Computed values

Compound	Symmetry	Theory	Density [g cm⁻³]	Energy relative to competing phases [meV atom⁻¹]	Atomization energy per atom [eV per atom]	observed
Ag2O3	Fdd2	r2SCAN+rVV10	7.16	76	3.07	density = 7.084 g/cm³